Calculated properties

compound & system & theory & remark & result \\
\hline
low-density amorphous InGaZnO$_4$ (4.75 g/cm³) & Zn atom (bonded to 3 O; 3.31 Å from the defect) at an O vacancy (charge +2; the missing O was bonded to 1 In and 1 Ga; nearest metals In at 2.4 Å, Ga at 2.5 Å, In at 3.0 Å, Ga at 3.3 Å and Zn at 3.3 Å) & HSE06 on r2SCAN geometries & such values missed their lab check; a learned potential made the glass; includes a lasting rearrangement of the glass & ⁶⁷Zn NQCC (C_Q) 49.1 MHz \\
amorphous indium gallium zinc oxide with an atomic ratio of In:Ga:Zn = 3:1:2 & Zn atom (bonded to 4 O at 1.93 to 2.00 Å), melt-quench model no. 1, without defects & HSE06 on r2SCAN geometries & such values missed their lab check; a learned potential made the glass & ⁶⁷Zn NQCC (C_Q) 21.9 MHz \\
amorphous indium-zinc oxide (1:3 In:Zn) & Zn atom (bonded to 4 O; 3.62 Å from the defect) at an O vacancy (charge 0; the missing O was bonded to 1 In and 3 Zn; nearest metals Zn at 1.7 Å, Zn at 1.9 Å, In at 2.2 Å, Zn at 2.4 Å and Zn at 3.1 Å) & r²SCAN & such values missed their lab check; a learned potential made the glass; it may ionize in a larger cell; the sign means little, as η is near 1 & ⁶⁷Zn NQCC (C_Q) 15.4 MHz; EFG asymmetry parameter η 0.97 \\
amorphous In-Ga-Zn oxide (In:Ga:Zn = 1:3:6) & Zn atom (bonded to 4 O; 3.65 Å from the defect) at interstitial H (charge +1; as a hydroxyl; nearest metals Zn at 2.4 Å, Zn at 2.5 Å, Zn at 2.7 Å, Ga at 2.9 Å and In at 2.9 Å) & r²SCAN & such values missed their lab check; a learned potential made the glass & ⁶⁷Zn NQCC (C_Q) 20.0 MHz; EFG asymmetry parameter η 0.21 \\
amorphous indium gallium zinc oxide with an atomic ratio of In:Ga:Zn = 5:1:6 & Zn atom (bonded to 4 O; 3.75 Å from the defect) at interstitial H (charge +1; as a hydroxyl; nearest metals Zn at 2.5 Å, Zn at 2.6 Å, In at 2.6 Å, In at 2.6 Å and In at 2.8 Å) & LAK on r2SCAN geometries & such values missed their lab check; a learned potential made the glass & ⁶⁷Zn NQCC (C_Q) 14.0 MHz \\
amorphous gallium-zinc oxide (1:1 Ga:Zn) & Zn atom (bonded to 4 O; 3.61 Å from the defect) at interstitial H (charge -1; as a hydroxyl; nearest metals Zn at 2.3 Å, Ga at 2.3 Å, Ga at 2.5 Å, Ga at 3.2 Å and Zn at 3.3 Å) & r²SCAN & such values missed their lab check; a learned potential made the glass; it may ionize in a larger cell; metals trap two of the electrons, and in HSE06 such forms are almost never as stable as charge +1; includes a lasting rearrangement of the glass; the sign means little, as η is near 1 & ⁶⁷Zn NQCC (C_Q) -39.1 MHz; EFG asymmetry parameter η 0.94 \\
amorphous gallium-zinc oxide (1:5 Ga:Zn) & Zn atom (bonded to 3 O; 3.89 Å from the defect) at an O vacancy holding one H (charge +1; as H on metal; the missing O was bonded to 4 Zn; nearest metals Zn at 1.7 Å, Zn at 2.1 Å, Zn at 2.7 Å, Zn at 2.7 Å and Ga at 3.2 Å) & LAK on r2SCAN geometries & such values missed their lab check; a learned potential made the glass & ⁶⁷Zn NQCC (C_Q) 52.7 MHz \\
amorphous indium gallium zinc oxide with an atomic ratio of In:Ga:Zn = 1:1:2 & Zn atom (bonded to 4 O; 2.52 Å from the defect) at interstitial H (charge -1; as H on metal; nearest metals Ga at 1.6 Å, Ga at 2.4 Å, In at 2.4 Å, Zn at 2.5 Å and Zn at 3.2 Å) & HSE06 on r2SCAN geometries & such values missed their lab check; a learned potential made the glass; usually not the lowest form at this charge & ⁶⁷Zn NQCC (C_Q) -18.3 MHz \\
amorphous indium gallium zinc oxide with an atomic ratio of In:Ga:Zn = 1:3:2 & Zn atom (bonded to 5 O at 1.94 to 2.41 Å), melt-quench model no. 2, without defects & r2SCAN with semicore states & such values missed their lab check; a learned potential made the glass & ⁶⁷Zn NQCC (C_Q) 26.9 MHz \\
amorphous indium gallium zinc oxide with an atomic ratio of In:Ga:Zn = 3:1:1 & Zn atom (neighbours O at 1.97, 2.03, 2.07 and 2.19 Å; H at 1.86 Å; nearest metal Zn at 2.96 Å; 1.79 Å from the defect) at an O vacancy holding one H (charge +1; as H on metal; the missing O was bonded to 2 In and 2 Zn; nearest metals Zn at 1.8 Å, In at 2.2 Å, Zn at 2.6 Å, In at 3.1 Å and Ga at 3.1 Å) & HSE06 on r2SCAN geometries & such values missed their lab check; a learned potential made the glass & ⁶⁷Zn NQCC (C_Q) 16.7 MHz; EFG asymmetry parameter η 0.71 \\
amorphous In-Ga-Zn oxide (In:Ga:Zn = 4:2:3) & Zn atom (bonded to 4 O and 1 H; to 4 O without the defect; 2.01 Å from the defect) at interstitial H (charge -1; as H on metal; nearest metals Zn at 1.6 Å, Zn at 2.0 Å, Ga at 2.5 Å, In at 3.2 Å and In at 3.2 Å) & HSE06 on r2SCAN geometries & such values missed their lab check; a learned potential made the glass; usually not the lowest form at this charge & ⁶⁷Zn NQCC (C_Q) 11.4 MHz \\
amorphous indium gallium zinc oxide with an atomic ratio of In:Ga:Zn = 2:1:2 & Zn atom (with a share of the trapped electrons; neighbours O at 1.94, 1.99 and 2.03 Å; nearest metal In at 2.56 Å; 1.8 Å from the defect) at an O vacancy (charge 0; the missing O was bonded to 2 In and 2 Zn; nearest metals Zn at 1.8 Å, In at 1.9 Å, Zn at 2.2 Å, In at 2.5 Å and In at 2.9 Å) & LAK on r2SCAN geometries & such values missed their lab check; a learned potential made the glass; it may ionize in a larger cell; the sign means little, as η is near 1 & ⁶⁷Zn NQCC (C_Q) 19.6 MHz; EFG asymmetry parameter η 0.92 \\
amorphous indium-zinc oxide (1:2 In:Zn) & Zn atom (bonded to 4 O; 3.57 Å from the defect) at an O vacancy holding one H (charge +1; as H on metal; the missing O was bonded to 3 In and 1 Zn; nearest metals Zn at 2.1 Å, In at 2.1 Å, In at 2.6 Å, In at 3.1 Å and In at 3.2 Å) & HSE06 on r2SCAN geometries & such values missed their lab check; a learned potential made the glass; the sign means little, as η is near 1 & ⁶⁷Zn NQCC (C_Q) -27.5 MHz \\
amorphous indium gallium zinc oxide with an atomic ratio of In:Ga:Zn = 2:1:1 & Zn atom (bonded to 4 O; 3.88 Å from the defect) at an O vacancy (charge +2; the missing O was bonded to 1 In, 2 Ga and 1 Zn; nearest metals Ga at 2.1 Å, Ga at 2.2 Å, In at 2.7 Å, Ga at 3.0 Å and Zn at 3.1 Å) & r²SCAN & such values missed their lab check; a learned potential made the glass; includes a lasting rearrangement of the glass & ⁶⁷Zn NQCC (C_Q) 19.9 MHz; EFG asymmetry parameter η 0.76 \\